r2SCAN+rVV10 predicts that the (11-20) surface of NOF3 (R3m) has an ionization energy of 10.09 eV.

DFT (r2SCAN) predicts that the (110) surface plane of orthorhombic ZnMgTe2 (Pna21) has an ionization energy of 5.92 eV.

DFT (r2SCAN) predicts that the (112) surface plane of tetragonal BeSiP2 (P-4m2) has an ionization energy of 5.75 eV.

DFT (r2SCAN) gives the (0001) surface of BaHf(BO3)2 (R-3) an ionization energy of 4.31 eV.

r2SCAN+D4 gives the (0001) surface plane of rhombohedral platinum(IV) selenide (R-3m) an ionization energy of 5.75 eV.

r2SCAN+rVV10 gives the (010) surface of ZnInSbTe (Cc) an ionization energy of 4.97 eV.

DFT (r2SCAN) gives the (100) surface plane of monoclinic Sr2Ba3Ge2N6 (C2/c) an ionization energy of 2.08 eV.

DFT (r2SCAN) gives the (111) surface plane of orthorhombic HfLa2O2N2 (Pbam) an ionization energy of 3.25 eV.

r2SCAN+rVV10 gives the (110) surface plane of tetragonal germanium disulphide (I-42d) an ionization energy of 6.19 eV.

DFT (r2SCAN) predicts that the (102) surface plane of tetragonal Al2ZnGeSb4 (I-42m) has an ionization energy of 4.87 eV.

r2SCAN+rVV10 predicts that the (110) surface of chalcopyrite MgSnAs2 (I-42d) has an ionization energy of 5.43 eV.

r2SCAN+rVV10 gives the (11-20) surface plane of rhombohedral Be4ZnTe5 (R3m) an ionization energy of 5.46 eV.

r2SCAN+rVV10 predicts that the (010) surface plane of orthorhombic BiInCs3As (Ima2) has an ionization energy of 2.24 eV.

DFT (r2SCAN) predicts that the (100) surface plane of tetragonal Ga2MgGeSb4 (I-4) has an ionization energy of 4.69 eV.

r2SCAN+rVV10 predicts that the (011) surface plane of orthorhombic zirconium(III) iodide (Pmmn) has an ionization energy of 4.36 eV.

DFT (r2SCAN) gives the (100) surface plane of orthorhombic Sb2SiO5 (Cmc21) an ionization energy of 7.39 eV.